When a defect pair of lanthanum at the zirconium position and tungsten at the hafnium position in HfZrO4 (Pc, No. 7) (polar orthorhombic phase, Hf and Zr in alternate (001) planes, charge -2, spin 3/2, about C1 symmetry, nucleus: Zr with 7 O at 2.05 to 2.22 Å, 3.48 Å from the atom with the most spin) is calculated with PBEsol on HSE06 geometries, the net spin on the atom (in its Voronoi cell) is 0.017 electrons.
When a single O vacancy near where HfO2 meets the Ga-terminated (001) face of GaAs (0.1 Å into the GaAs from interface 1, the upper cation-terminated (001) face of GaAs against HfO2, total charge 0, reaction: the O vacancy + H2 → 2 H on its cations) is calculated with HSE06 + transition-state theory with a kT/h prefactor (remark: one path at one site in one model; the products have a lower arrangement; not checked against measurements), the log10 of the zero-point-corrected reverse rate per second (at 125 °C) is -1.4 and the log10 of the zero-point-corrected reverse rate per second (at 400 °C) is 4.7.
When the band of the umbrella of CH3 bonded to O (3 modes per cell) at the reacting site before the step O-Hf(OMe)3* → O-HfH(OMe)2* + H2C=O (earlier: Hf(OMe)4 monomer binds at O-H and loses OMe as MeOH) on α-cristobalite SiO2(101) with 4.9 single silanols per nm² (1.6 nm² cell) is calculated with r2SCAN+rVV10 (remark: not checked against measurements), the infrared intensity (per cell, field normal to the surface) is 0.5 km/mol.
When iridium at the tantalum position in Ta2N (P-31m, No. 162) (element-rich limits at μi = μi(pure element) or where a vacancy formation energy reaches zero, other compounds neglected) is calculated with PBEsol on r2SCAN geometries (remark: not checked against measurements), the solution energy (Ta-rich, Ir from bulk Ir) is 2.77 eV and the solution energy (N-rich, Ir from bulk Ir) is 1.19 eV.
We ran ωB97X-D3(BJ) on the gas-phase reaction Hf(CH3)2Cp2 + cyclo[OSiH2OSiH2OSiH2OSiH2] → Hf(OSiH2OSiH2OSiH2OSiH2(cyclo[CHCHCHCHCH]))(CH3)2Cp (second reactant: a molecular model of a siloxane ring of four Si; surface modeled: silica) and found that its Hirshfeld charge on the Hf in the product is 0.69 e and its Hirshfeld charge on the Si at the reaction site in the product is 0.41 e.
When the aqueous-phase oxidation of Si(OH)-Si at its Si-Si bond (corner site, H-passivated Si10 cluster, (111) model) by H2O2 with HF (stepwise oxidation mechanism, with 3 additional explicit waters, etchant as a preformed complex at 1 M) is calculated with ωB97M-V/SMD//B3LYP-D4 (remark: this method missed its lab check), the Gibbs energy of the reactant complex relative to the separated reactants (25 °C) is 20.7 kJ/mol, the Gibbs energy of the first transition state relative to the separated reactants (Si-O forms and 3 H transfers, 25 °C) is 98.5 kJ/mol, the Gibbs energy of the intermediate relative to the separated reactants (adduct, 25 °C) is 88.9 kJ/mol, the Gibbs energy of the second transition state relative to the separated reactants (Si-O forms, Si-Si breaks, O-O breaks and 3 H transfers, 25 °C) is 103.3 kJ/mol and the Gibbs energy of the product complex relative to the separated reactants (25 °C) is -485.8 kJ/mol.
We ran HSE06 on r2SCAN geometries on an O atom (bonded to 2 In and 2 Zn; 3.51 Å from the defect) at an O vacancy holding one H (charge -1; as H on metal; the missing O was bonded to 3 In and 1 Zn; nearest metals In at 1.9 Å, In at 2.1 Å, In at 2.6 Å, Zn at 2.7 Å and In at 2.9 Å) in amorphous In-Zn mixed oxide with a molar In-to-Zn ratio of 2:1 (remark: such values missed their lab check; a learned potential made the glass; it may ionize in a larger cell; metals trap two of the electrons, and in HSE06 such forms are almost never as stable as charge +1; the sign means little, as η is near 1) and found that its quadrupole coupling C_Q of ¹⁷O is 2.38 MHz.
When Ta migration by the vacancy mechanism in OsAl (Pm-3m) (starting from Ta on Os's site and a vacancy of Os, whose lowest pair has Ta moved to Al's site) is calculated with r2SCAN (remark: this method missed its lab check; an upper bound), the activation energy of diffusion at a fixed vacancy concentration is 2.57 eV.
When an O atom (of a hydroxyl; neighbours Ga at 1.83 Å (which has 4 O); H at 0.983 Å; 0.98 Å from the defect) at interstitial H (charge -1; as a hydroxyl; nearest metals Ga at 2.3 Å, Ga at 2.5 Å, Ga at 2.6 Å, Ga at 2.7 Å and Ga at 2.7 Å) in amorphous In-Ga mixed oxide with a molar In-to-Ga ratio of 1:5 is calculated with r2SCAN (remark: not checked against measurements; a learned potential made the glass; metals trap two of the electrons, and in HSE06 such forms are almost never as stable as charge +1; includes a lasting rearrangement of the glass; without the cell's charged background, about 0.2 eV higher per unit of positive charge; with the core hole its sign may differ), the initial-state O 1s binding-energy shift (relative to its element's mean in the defect-free film) is -0.23 eV and the initial-state O 1s binding-energy shift (relative to the same atom without the defect) is -0.17 eV.
When hydrolytic cleavage of the silicon–oxygen bond of the SiO2 model compound Si(OH)2F-OSi(OH)3 by H2O in an aqueous medium (associative path, 1 extra explicit water, pure water) is calculated with PBE0-D3(BJ)/SMD//B3LYP-D4 (remark: this method missed its lab check; in ωB97M-V/SMD it lies below a neighboring minimum, so is no barrier from that side), the Gibbs energy of the third transition state relative to the separated reactants (Si-O breaks, 25 °C) is 54.2 kJ/mol.
When Mg on Si's site next to Si on N's site in beta-Si3N4 (P63/m) (on the N site with 3 Si neighbours at a mean 1.74 Å, net spin 0 μB at charge -1 and 1 μB at charge -2, in a metastable form at charge -1) is calculated with HISS, the mass-weighted displacement ΔQ between the charge states (-1/-2) is 3.34 amu^½ Å and the largest displacement of an atom between the charge states (-1/-2) is 0.49 Å.
When gaseous SnCp(OH) (name: (cyclopentadienyl)(hydroxo)tin) is calculated with G0W0@ωB97X-D3(BJ)//ωB97X-D3(BJ) (remark: not checked against measurements), the binding energy of occupied level 8 (counted from the highest, with levels of like energy grouped) is 14.2 eV, the binding energy of occupied level 9 (counted from the highest, with levels of like energy grouped) is 16.2 eV, the binding energy of occupied level 10 (counted from the highest, with levels of like energy grouped) is 17.3 eV, the binding energy of occupied level 11 (counted from the highest, with levels of like energy grouped) is 17.9 eV, the binding energy of occupied level 12 (counted from the highest, with levels of like energy grouped) is 22.3 eV and the binding energy of occupied level 13 (counted from the highest, with levels of like energy grouped) is 26.7 eV.
We ran r2SCAN on the F-O pair (F off-centre on a vacant Ni site and O off-centre on a vacant Ni site) in NiAl (Pm-3m) (CsCl type structure, 108-site supercell, 2.57 Å apart, on lattice sites 2.86 Å apart, sharing no host neighbours, F beside 4 Al, O beside 4 Al and 1 Ni) (remark: not checked against measurements; may include binding to the vacancies beside the guests; the interaction reaches far, so further shells and periodic images may matter) and found that its binding energy (positive if they attract) is 1.189 eV.
When a Cl atom (bonded to Si, and to Mo of the surface; one of 2 alike) of intact adsorbed SiCl2 on adsorbate-free Mo(110) (adsorbate coverage of 0.89 per nm²) is calculated with r2SCAN ΔSCF on r2SCAN+rVV10 geometries (remark: not checked against measurements; at best metastable, as a reacted form is lower), the core-level Cl 2p3/2 binding-energy shift (relative to Cl bonded to Si in gaseous SiCl2, after adding the adsorbate-free surface's work function) is -2.58 eV, the initial-state part of the Cl 2p3/2 shift (relative to Cl bonded to Si in gaseous SiCl2, after adding the adsorbate-free surface's work function) is 0.41 eV and the final-state (screening) part of the Cl 2p3/2 shift (relative to Cl bonded to Si in gaseous SiCl2, after adding the adsorbate-free surface's work function) is -2.99 eV.
When germanium at the hafnium position in hafnon (HfSiO4) (N↑ − N↓ equivalent to 0 μB at q = 0 and 1 μB at q = -1) is calculated with DD-r2SCAN (remark: one charge is never the lowest (negative U); from an extrapolated curve; such barriers missed their lab check, and real ones can be far lower), the classical capture barrier from the configuration-coordinate curves (electron capture at charge 0) is 0.44 eV.
We ran HSE06 on interstitial O near the interface of SiO2 on 4H-SiC(1-100) (0.0 Å into the 4H-SiC from interface 2, bonded to 1 C + 1 Si at charge +1, bonded to 2 Si at charge -2) (remark: one site in one model; its rebonding leaves an atom further out short of a bond; the defect moves or rebonds away from this site; its depth differs with its charge; this method missed its lab check) and found that its effective correlation energy U (charge -1) is -0.89 eV.
We ran HSE06 on bismuth at the molybdenum position in 2H-MoSe2 (P6_3/mmc, No. 194) (atoms exchanged with reservoirs of the pure elements) (remark: a hybrid suits this metal reservoir poorly; not checked against measurements) and found that its formation energy with Fermi level at valence band top (charge +1) is 5.32 eV, its formation energy with Fermi level at valence band top (charge 0) is 5.33 eV and its formation energy with Fermi level at valence band top (charge -2) is 7.00 eV.
When the recoil ejection of GeH from the surface of hydrogen-terminated Si0.5Ge0.5 (100) in the 2×1 reconstruction with singly capped dimer atoms (9.832 eV of recoil energy imparted along the outward normal to the entire GeH moiety, attached via 3 Ge–Si bonds with its Ge lying 1.49 Å beneath the topmost atom, 1.22 nm² simulation cell, 0 K, single run) is calculated with r2SCAN molecular dynamics, the magnetic moment within the GeH's atomic spheres (at 113.13 fs) is 0.11 μB, the magnetic moment within the GeH's atomic spheres (at 141.83 fs) is 0.24 μB and the magnetic moment within the GeH's atomic spheres (at 176.63 fs) is 0.28 μB.
When a silver interstitial in alpha-Al2O3 (R-3c, No. 167) (charge +2, spin 1/2, about Ci symmetry, nucleus: O with 4 Al at 1.85 to 1.98 Å, 4.63 Å from the atom with the most spin, mean of 2 alike) is calculated with HSE06, the isotropic ¹⁷O hyperfine coupling a is -2.13 MHz, the axial ¹⁷O hyperfine coupling b (A∥ = a + 2b) is -1.10 MHz, the quadrupole coupling eQVzz/h of ¹⁷O is 2.39 MHz, the field-gradient asymmetry η is 0.57, the net spin on the atom (in its Voronoi cell) is 0.006 electrons and the net p spin on the atom (in its PAW sphere) is 0.005 electrons.
We ran CCSD(T)//ωB97X-D3(BJ) on the gas-phase protolysis Nb(OH)Cl4 + H2O → Nb(OH)2Cl3 + HCl (remark: the same calculation in ωB97M-V missed its lab check on transition metals' reaction enthalpies) and found that its reaction enthalpy at 298 K is -5.5 kJ/mol.
We ran TASK on r2SCAN+rVV10 geometries on HfS2, P-3m1 phase, with 2.08% of Hf replaced by V (3.1 × 10^20 cm^-3) (layered bulk, periodic dopants (q = 0), undoped r2SCAN+rVV10 cell, w/o SOC) (remark: not checked against measurements) and found that its share of the conduction band edge on V is 2.9 % and its spin splitting of the conduction band edge (minority minus majority) is -0.001 eV.
We ran r2SCAN on a-In-Ga-Zn-O (In:Ga:Zn = 2:3:1) containing an F_i defect (charge state -1, F⁻ ion bound to one Ga at 1.96 Å and one Zn at 2.04 Å) (remark: a learned potential made the glass) and found that its highest harmonic wavenumber of the defect's atoms, with the host held is 414 cm-1 and its Bader charge of that F is -0.80 e.
We ran PBE0-D3(BJ)/SMD//B3LYP-D4 on the HO2⁻-mediated cleavage of the Si-N bond of the silicon nitride cluster model Si(NHSiH3)(NH2)2-NHSiH3 in water, the O-O bond of HO2⁻ staying intact (with 3 extra explicit water molecules and 1 M etchant, via an associative route) (remark: this method missed its lab check; the change with temperature is unreliable; ωB97M-V's Si-N barriers are far below those from measured etch rates) and found that its log10 of the Eyring rate per bond in s⁻¹ (80 °C, 1 mol/L of etchant) is 3.7.
We ran PBEsol ΔSCF on r2SCAN+rVV10 geometries on an F atom (bonded to 2 Hf of the surface) of reacted MoF6 (split into F5Mo (on O) and F (on Hf)) on aminated m-HfO2(001) surface with bridging NH2 and bridging OH coverages of 3.8 and 3.8 nm⁻², respectively (adsorbate coverage of 0.95 per nm²) (remark: not checked against measurements; the surface is metastable, as it has a lower form; other products may be lower) and found that its core-level F 1s binding-energy shift (relative to F bonded to Mo in gaseous MoF6) is -3.68 eV.
We ran rev-vdW-DF2 on the reaction Hf(NH2)CpCl3* → HfCp(NH)Cl3* + H* on Hf/N-terminated HfN(100) (remark: this method puts whole depositions too far uphill) and found that its reaction energy (each species adsorbed separately) is -0.67 eV.
We ran CCSD(T)//ωB97X-D3(BJ) on the gas-phase dissociative electron attachment e⁻ + MoCpMe(CO) → MoCp(CO)⁻ + CH3 (remark: not checked against measurements; some of this molecule's thresholds have a large triples correction; a ground state's spin is unsure) and found that its thermochemical threshold energy at 0 K is 1.60 eV.
We ran RPBE ΔSCF on r2SCAN+rVV10 geometries on a C atom (bonded to 3 H and Al; one of 2 alike) of intact adsorbed AlMe2(OiPr) on bare Al(111) (coverage 0.91 per nm²) (remark: its lab check passed, but had no case like this) and found that its core-level C 1s binding energy (from the Fermi level, calibrated to one measured line) is 283.55 eV.
We ran RPBE//rev-vdW-DF2 on the Si3H8* → SiH3SiH2SiH2* + H* step on Si-terminated t-MoSi2(112) at a N(CH3)2 precoverage of 4.0 nm⁻² (1.24 nm² of surface per periodic cell) and found that its reverse activation barrier from the separately adsorbed products is 1.39 eV and its energy of the transition state relative to the gas-phase reactant is 1.82 eV.
When a Ga atom (bonded to 4 O; 3.71 Å from the defect) at an O vacancy (charge 0; the missing O was bonded to 3 Ga and 1 Zn; nearest metals Ga at 1.6 Å, Ga at 1.8 Å, Ga at 2.1 Å, Zn at 2.7 Å and Ga at 3.5 Å) in amorphous Ga-Zn mixed oxide with a molar Ga-to-Zn ratio of 5:1 is calculated with r2SCAN (remark: such values missed their lab check; a learned potential made the glass), the quadrupole coupling C_Q of ⁷¹Ga is -31.8 MHz and the field-gradient asymmetry η is 0.51.
We ran r2SCAN on an iodine interstitial in Pd (Fm-3m, No. 225) (another low-energy configuration, I with 7 neighboring Pd, 1.79 Å from the closest Pd site of the perfect crystal) (remark: run without spin, though r2SCAN would give the crystal moments; rough, from a coarse k-mesh) and found that its relaxation volume is 37.5 Å³.
When gas-phase abstraction from RhCl3 by GeH3 to form RhCl2 and GeH3Cl is calculated with PW6B95-D3(BJ)//ωB97X-D3(BJ) (remark: the same calculation in ωB97M-V missed its lab check on activation energies; a ground state's spin is unsure), the transition-state enthalpy at 298 K (relative to the separated reactants, doublet path, step 1 of 2) is -225.5 kJ/mol.
We ran HSE06 on a Ge atom (bonded to 4 Si at 2.39 to 2.40 Å; 3.8 Å from the defect's centre; 6.2 Å into the Si0.75Ge0.25 from the other interface) at a Ge vacancy (charge 0; 7.6 Å into the Si0.75Ge0.25 from the interface) in a stack of coherently strained Si0.75Ge0.25 on (001) silicon (remark: one small model of the interface) and found that its intrinsic-atomic-orbital (IAO) charge of Ge (ground state) is -0.09 e.